DFT results

Q: What does r²SCAN+rVV10 give for galenobismutite (PbBi2S4)?
A: The vibrational free energy F_vib at T = 50 K is 24 meV/atom, the vibrational free energy F_vib at T = 100 K is 18 meV/atom, the vibrational free energy F_vib at T = 200 K is -8 meV/atom, the vibrational free energy F_vib at T = 298 K is -45 meV/atom, the vibrational free energy F_vib at T = 600 K is -202 meV/atom and the vibrational free energy F_vib at T = 1000 K is -469 meV/atom.

Q: What does r2SCAN give for cubic Mg1 N2 O6 (Pa-3)?
A: The vibrational free energy F_vib at T = 50 K is 108 meV/atom, the vibrational free energy F_vib at T = 100 K is 106 meV/atom, the vibrational free energy F_vib at T = 200 K is 97 meV/atom, the vibrational free energy F_vib at T = 298 K is 82 meV/atom, the vibrational free energy F_vib at T = 600 K is 6 meV/atom and the vibrational free energy F_vib at T = 1000 K is -142 meV/atom.

Task: estimate the r2SCAN result for monoclinic Ge1 O6 Ta2 (Cc).
Answer: vibrational free energy F_vib at T = 50 K 66 meV/atom, vibrational free energy F_vib at T = 100 K 64 meV/atom, vibrational free energy F_vib at T = 200 K 55 meV/atom, vibrational free energy F_vib at T = 298 K 37 meV/atom, vibrational free energy F_vib at T = 600 K -51 meV/atom and vibrational free energy F_vib at T = 1000 K -225 meV/atom

Q: What does r2SCAN give for orthorhombic Ca1 Lu2 O4 (Cmcm)?
A: The vibrational free energy F_vib at T = 50 K is 55 meV/atom, the vibrational free energy F_vib at T = 100 K is 53 meV/atom, the vibrational free energy F_vib at T = 200 K is 42 meV/atom, the vibrational free energy F_vib at T = 298 K is 23 meV/atom, the vibrational free energy F_vib at T = 600 K is -75 meV/atom and the vibrational free energy F_vib at T = 1000 K is -261 meV/atom.

Task: estimate the r2SCAN result for Sr3FeN3 (Cmcm).
Answer: vibrational free energy F_vib at T = 50 K 48 meV/atom, vibrational free energy F_vib at T = 100 K 46 meV/atom, vibrational free energy F_vib at T = 200 K 31 meV/atom, vibrational free energy F_vib at T = 298 K 8 meV/atom, vibrational free energy F_vib at T = 600 K -103 meV/atom and vibrational free energy F_vib at T = 1000 K -307 meV/atom

Task: estimate the r²SCAN+rVV10 result for monoclinic Ba1 Ge1 S4 Si1 (P2_1/m).
Answer: vibrational free energy F_vib at T = 50 K 41 meV/atom, vibrational free energy F_vib at T = 100 K 37 meV/atom, vibrational free energy F_vib at T = 200 K 19 meV/atom, vibrational free energy F_vib at T = 298 K -8 meV/atom, vibrational free energy F_vib at T = 600 K -134 meV/atom and vibrational free energy F_vib at T = 1000 K -358 meV/atom

Q: What does r2SCAN give for hexagonal Nb3 Se4 (P6_3/m)?
A: The vibrational free energy F_vib at T = 50 K is 33 meV/atom, the vibrational free energy F_vib at T = 100 K is 30 meV/atom, the vibrational free energy F_vib at T = 200 K is 13 meV/atom, the vibrational free energy F_vib at T = 298 K is -15 meV/atom, the vibrational free energy F_vib at T = 600 K is -142 meV/atom and the vibrational free energy F_vib at T = 1000 K is -370 meV/atom.

Task: estimate the r2SCAN result for hexagonal Ba1 Li2 O4 Si1 (P6_3cm).
Answer: vibrational free energy F_vib at T = 50 K 78 meV/atom, vibrational free energy F_vib at T = 100 K 76 meV/atom, vibrational free energy F_vib at T = 200 K 67 meV/atom, vibrational free energy F_vib at T = 298 K 51 meV/atom, vibrational free energy F_vib at T = 600 K -31 meV/atom and vibrational free energy F_vib at T = 1000 K -193 meV/atom

Task: estimate the r²SCAN+rVV10 result for AgSc5Te8 (F-43m).
Answer: vibrational free energy F_vib at T = 50 K 23 meV/atom, vibrational free energy F_vib at T = 100 K 16 meV/atom, vibrational free energy F_vib at T = 200 K -10 meV/atom, vibrational free energy F_vib at T = 298 K -48 meV/atom, vibrational free energy F_vib at T = 600 K -207 meV/atom and vibrational free energy F_vib at T = 1000 K -478 meV/atom

Q: What does r2SCAN give for monoclinic Ag1 F3 Pd1 (P2_1/m)?
A: The vibrational free energy F_vib at T = 50 K is 42 meV/atom, the vibrational free energy F_vib at T = 100 K is 38 meV/atom, the vibrational free energy F_vib at T = 200 K is 20 meV/atom, the vibrational free energy F_vib at T = 298 K is -8 meV/atom, the vibrational free energy F_vib at T = 600 K is -133 meV/atom and the vibrational free energy F_vib at T = 1000 K is -357 meV/atom.

Task: estimate the r²SCAN+rVV10 result for VBSe3 (R-3).
Answer: vibrational free energy F_vib at T = 50 K 45 meV/atom, vibrational free energy F_vib at T = 100 K 42 meV/atom, vibrational free energy F_vib at T = 200 K 27 meV/atom, vibrational free energy F_vib at T = 298 K 2 meV/atom, vibrational free energy F_vib at T = 600 K -114 meV/atom and vibrational free energy F_vib at T = 1000 K -326 meV/atom

Task: estimate the r²SCAN+rVV10 result for 2H-WTe2.
Answer: vibrational free energy F_vib at T = 50 K 26 meV/atom, vibrational free energy F_vib at T = 100 K 22 meV/atom, vibrational free energy F_vib at T = 200 K 0.0 meV/atom, vibrational free energy F_vib at T = 298 K -34 meV/atom, vibrational free energy F_vib at T = 600 K -179 meV/atom and vibrational free energy F_vib at T = 1000 K -431 meV/atom

Task: estimate the r2SCAN result for orthorhombic Ga1 N1 O2 Zn2 (Cmc2_1).
Answer: vibrational free energy F_vib at T = 50 K 65 meV/atom, vibrational free energy F_vib at T = 100 K 63 meV/atom, vibrational free energy F_vib at T = 200 K 54 meV/atom, vibrational free energy F_vib at T = 298 K 37 meV/atom, vibrational free energy F_vib at T = 600 K -52 meV/atom and vibrational free energy F_vib at T = 1000 K -224 meV/atom

Task: estimate the r2SCAN result for tetragonal Al1 Bi1 Ni2 Zr2 (I-42d).
Answer: vibrational free energy F_vib at T = 50 K 35 meV/atom, vibrational free energy F_vib at T = 100 K 32 meV/atom, vibrational free energy F_vib at T = 200 K 16 meV/atom, vibrational free energy F_vib at T = 298 K -11 meV/atom, vibrational free energy F_vib at T = 600 K -135 meV/atom and vibrational free energy F_vib at T = 1000 K -359 meV/atom

Q: What does r2SCAN give for orthorhombic Al1 Ca2 Mn1 Se5 (Cmc2_1)?
A: The vibrational free energy F_vib at T = 50 K is 28 meV/atom, the vibrational free energy F_vib at T = 100 K is 23 meV/atom, the vibrational free energy F_vib at T = 200 K is 2 meV/atom, the vibrational free energy F_vib at T = 298 K is -31 meV/atom, the vibrational free energy F_vib at T = 600 K is -175 meV/atom and the vibrational free energy F_vib at T = 1000 K is -424 meV/atom.

Task: estimate the r2SCAN result for cubic Co2 Pt1 S4 (Fd-3m).
Answer: vibrational free energy F_vib at T = 50 K 47 meV/atom, vibrational free energy F_vib at T = 100 K 45 meV/atom, vibrational free energy F_vib at T = 200 K 33 meV/atom, vibrational free energy F_vib at T = 298 K 12 meV/atom, vibrational free energy F_vib at T = 600 K -93 meV/atom and vibrational free energy F_vib at T = 1000 K -291 meV/atom